Ag1 Al3 Ge2 Sc3 (space group P31m), neutral Sc-on-Al antisite defect, 27-atom cell / r2SCAN+SOC / mean density of states in a window of roughly ±0.4 eV centred on E_F 0.531 states/eV per atom